Task: estimate the r²SCAN+rVV10 result for PSI3 in P21/m.
Answer: mean atomic volume 37 Å³ per atom

Q: What does r²SCAN+rVV10 give for Sr2Ca3Pb3 in P63/mcm?
A: The E_form is -0.6 eV/atom.